Q: What does PBEsol (partly with r2SCAN force constants) + T-matrix give for a Cl_{i} center in c-BP (in the q = +1 charge state) (remark: not checked against measurements; from a small supercell, whose images affect the defect strongly)?
A: The minimum resonant phonon-scattering frequency, sharp or broad, from the phase shifts δ(ω) is 2.9 THz.

Q: What does PBEsol (partly with r2SCAN force constants) + T-matrix give for a P_{O} center in ZnO (uncharged, spin magnetic moment 1 μB) (remark: not checked against measurements; leaves out scattering by the defect's spin or reorientation; the change in the bonds probably reaches beyond the atoms calculated; sensitive to a small gap between the defect's levels)?
A: The minimum resonant phonon-scattering frequency, sharp or broad, from the phase shifts δ(ω) is 2.2 THz.

Task: estimate the HSE06 (partly with r2SCAN force constants) + T-matrix result for a Zr_{C} center in 3C-SiC (charge-neutral defect, Zr relaxed from the lattice site to an interstitial-like position next to a vacancy) (remark: not checked against measurements; from a small supercell, whose images affect the defect strongly).
Answer: minimum resonant phonon-scattering frequency, sharp or broad, from the phase shifts δ(ω) 3.3 THz

Q: What does PBEsol (partly with r2SCAN force constants) + T-matrix give for a Ru_{B} center in cubic BAs in F-43m, no. 216 (in the q = +1 charge state) (remark: not checked against measurements; from a small supercell, whose images affect the defect strongly)?
A: The minimum resonant phonon-scattering frequency, sharp or broad, from the phase shifts δ(ω) is 2.8 THz.

Q: What does HSE06 (partly with r2SCAN force constants) + T-matrix give for Zn on B's site in BN in F-43m (charge -1) (remark: not checked against measurements; the defect's scattering is probably a little low; a charged defect's resonance can depend on the cell's size)?
A: The minimum resonant phonon-scattering frequency, sharp or broad, from the phase shifts δ(ω) is 7.0 THz.

Task: estimate the PBEsol (partly with r2SCAN force constants) + T-matrix result for Er on In's site in bixbyite In2O3 in Ia-3 (C2-symmetric In site, charge +2) (remark: not checked against measurements; the defect's scattering is probably a little low; a charged defect's resonance can depend on the cell's size).
Answer: minimum resonant phonon-scattering frequency, sharp or broad, from the phase shifts δ(ω) 3.8 THz

Q: What does r2SCAN + T-matrix give for an Au_{Al} center in corundum (Al2O3) (charge state -2, Au relaxed off-center) (remark: not checked against measurements; the defect's scattering is probably a little low; a charged defect's resonance can depend on the cell's size)?
A: The minimum resonant phonon-scattering frequency, sharp or broad, from the phase shifts δ(ω) is 2.3 THz.

Task: estimate the HSE06 (partly with r2SCAN force constants) + T-matrix result for a P_{O} center in m-HfO2 (3-fold O site, q = +1, relaxed to an off-site P_i–V_O-like geometry) (remark: not checked against measurements; the defect's scattering is probably a little low; a charged defect's resonance can depend on the cell's size; the host's anharmonic force constants fit less well than usual).
Answer: minimum resonant phonon-scattering frequency, sharp or broad, from the phase shifts δ(ω) 5.8 THz

Task: estimate the HSE06 (partly with r2SCAN force constants) + T-matrix result for N on O's site in beta-Ga2O3 in C2/m (threefold (two tetrahedral Ga neighbors) O site, charge +1, N relaxed off the site) (remark: not checked against measurements; the defect's scattering is probably a little low; a charged defect's resonance can depend on the cell's size).
Answer: minimum resonant phonon-scattering frequency, sharp or broad, from the phase shifts δ(ω) 4.2 THz

Q: What does r2SCAN + T-matrix give for a Cl_{P} center in cubic AlP (in the q = +2 charge state) (remark: not checked against measurements; the defect's scattering is probably a little low; a charged defect's resonance can depend on the cell's size)?
A: The minimum resonant phonon-scattering frequency, sharp or broad, from the phase shifts δ(ω) is 2.5 THz.

Task: estimate the PBEsol (partly with r2SCAN force constants) + T-matrix result for a Nb_{Ge} center in zinc-blende Ge0.5Si0.5 (ordered approximant, q = -1 defect with 2 unpaired e⁻) (remark: not checked against measurements; leaves out scattering by the defect's spin or reorientation; from a small supercell, whose images affect the defect strongly; the real, disordered material conducts heat much less well).
Answer: minimum resonant phonon-scattering frequency, sharp or broad, from the phase shifts δ(ω) 2.1 THz

Q: What does r2SCAN + T-matrix give for a Ni_{i} center in C in Fd-3m, no. 227 (neutral charge state) (remark: not checked against measurements)?
A: The minimum resonant phonon-scattering frequency, sharp or broad, from the phase shifts δ(ω) is 3.0 THz.

Task: estimate the r2SCAN + T-matrix result for K on In's site in zinc-blende InP in F-43m (charge -2, K relaxed off the site) (remark: not checked against measurements; the defect's scattering is probably a little low; a charged defect's resonance can depend on the cell's size).
Answer: minimum resonant phonon-scattering frequency, sharp or broad, from the phase shifts δ(ω) 1.4 THz

Task: estimate the HSE06 (partly with r2SCAN force constants) + T-matrix result for interstitial Cl in wurtzite GaN in P63mc (charge +1) (remark: not checked against measurements; the defect's scattering is probably a little low; a charged defect's resonance can depend on the cell's size; rough, as a distortion around the defect is nearly unstable).
Answer: minimum resonant phonon-scattering frequency, sharp or broad, from the phase shifts δ(ω) 1.4 THz

Task: estimate the PBEsol (partly with r2SCAN force constants) + T-matrix result for a P_{Al} center in AlN (charge state -2, P relaxed off-center) (remark: not checked against measurements; the defect's scattering is probably a little low; a charged defect's resonance can depend on the cell's size).
Answer: minimum resonant phonon-scattering frequency, sharp or broad, from the phase shifts δ(ω) 2.7 THz

Task: estimate the PBEsol (partly with r2SCAN force constants) + T-matrix result for an Al_{Zn} center in ZnInGaO4 in R3m, no. 160 (ordered structure, +1 charge state) (remark: not checked against measurements; the defect's scattering is probably a little low; a charged defect's resonance can depend on the cell's size; the real, disordered material conducts heat much less well).
Answer: minimum resonant phonon-scattering frequency, sharp or broad, from the phase shifts δ(ω) 4.6 THz